DFT results

r²SCAN ΔSCF on r²SCAN+rVV10 geometries gives a Ti atom (in Cl3Ti; bonded to 3 Cl, and to 2 Si and 2 Ti of the surface) of reacted TiCl4 (split into Cl3Ti (on Si and Ti) and Cl (on Ti)) on clean C54-TiSi2(001) (adsorbate coverage of 0.64 per nm²) (remark: its lab check passed, but had no case like this; the thin slab distorts; the surface is metastable, as it has a lower form; its calibration, in a metal, may not carry over; other products may be lower; less sure for a transition metal in a compound) a Ti 2p3/2 core-level binding energy (CLBE, Fermi-level reference, aligned to one measured peak) of 454.41 eV.
scalar-relativistic MP2 predicts that the scandium–indium neutral-atom pair in isolation (lowest electronic state found, relative to the separated-atom limit) (remark: not checked against measurements) has an interatomic potential energy U(r) at r = 1.3 Å of 47.57 eV, an interatomic potential energy U(r) at r = 1.4 Å of 32.27 eV, an interatomic potential energy U(r) at r = 1.5 Å of 21.87 eV, an interatomic potential energy U(r) at r = 1.6 Å of 14.84 eV, an interatomic potential energy U(r) at r = 1.8 Å of 6.823 eV and an interatomic potential energy U(r) at r = 2.2 Å of 1.232 eV.
r²SCAN on HSE06 geometries gives the aluminum-vacancy pair (Al_Zn–V_Zn) in IGZO (P2/m) (Ga and Zn ordered in rows, charge 0, spin 1/2, about C1 symmetry, nucleus: Zn with 4 O at 1.97 to 2.00 Å, 2.0 Å from the atom with the most spin) (remark: this charge is never the stable one) a ⁶⁷Zn electric quadrupole coupling e²qQ/h of 9.59 MHz and a net spin within the atom's Voronoi cell of 0.005 electrons.
r²SCAN ΔSCF on HSE06 geometries predicts that an O atom (bonded to 2 Si at 1.64 Å with an angle of 144°; 4.1 Å from the defect's centre; 0.1 Å into the Si from the interface) at a Si dangling bond (backed by three Si) (charge 0; spin moment 1 μB; 0.6 Å into the Si from the interface) in a stack of HfSiO4 on (001)-oriented Si (remark: atoms' shifts narrowly missed their lab check; one small model of the interface; the mean of any spin-split line; includes this model's interface dipole) has an O 1s core-electron binding energy shift (ΔCEBE), zeroed at the interior average of the amorphous HfSiO4 film without the defect of -0.35 eV.